Calculations on cubic BaCuZn₃ in No. 221 (same cell size and shape as BaPtZn₃) with SG4 yield a density of states within about 0.2 eV of the Fermi level of 0.623 states/eV per atom.
With DFT (PBEsol), we obtain for rhombohedral Nb₄Mo in No. 166 a density of states within about 0.2 eV of the Fermi level of 1.045 states/eV per atom.
With DFT (PBEsol), we obtain for tetragonal La₂FeO₄ in No. 139 a density of states within about 0.2 eV of the Fermi level of 0.323 states/eV per atom, a spin polarisation near the Fermi level of -42.29 % and a largest spin moment on one atom of 2.574 μB.
Calculations on YAgSi in P-62m (on the lattice of LuAgSi) with DFT-LDA yield a density of states within about 0.2 eV of the Fermi level of 0.166 states/eV per atom.
With AM05, we obtain for LiSc2Ni in P4/mmm a density of states within about 0.2 eV of the Fermi level of 0.847 states/eV per atom and a mean Fermi velocity of 2.955 10⁵ m/s.
With DFT (PBEsol), we obtain for hexagonal LaGdNi₄Ga₂ in No. 187 a density of states within about 0.2 eV of the Fermi level of 0.641 states/eV per atom, a spin polarisation near the Fermi level of 0.58 % and a largest spin moment on one atom of 6.944 μB.
Calculations on tetragonal InPb₂ in No. 139 with DFT-LDA yield a density of states within about 0.2 eV of the Fermi level of 0.489 states/eV per atom.
Calculations on Na2Cu2CaBi2 in R-3m with SCAN+rVV10 yield a density of states within about 0.2 eV of the Fermi level of 0.110 states/eV per atom.
Calculations on tetragonal Cu₅Zn₄In in No. 123 (+0.8% [110] uniaxial strain) with DFT-LDA yield a density of states within about 0.2 eV of the Fermi level of 0.228 states/eV per atom.
With revTPSS, we obtain for cubic V₄RhPt in No. 216 a density of states within about 0.2 eV of the Fermi level of 0.896 states/eV per atom.
Calculations on orthorhombic CaMn₂C₂ in No. 70 ((010)-layered antiferromagnetic order) with r2SCAN meta-GGA yield a density of states within about 0.2 eV of the Fermi level of 0.589 states/eV per atom and a largest spin moment on one atom of 1.913 μB.
With HSE06 hybrid DFT, we obtain for orthorhombic In₂Al₂NAs₃ in No. 38 (under +4.5% shear between [100] and [001]) (remark: doubtful: the average over energy may be far from the value at the Fermi level itself, and can even change the other way) a density of states within about 0.2 eV of the Fermi level of 0.060 states/eV per atom.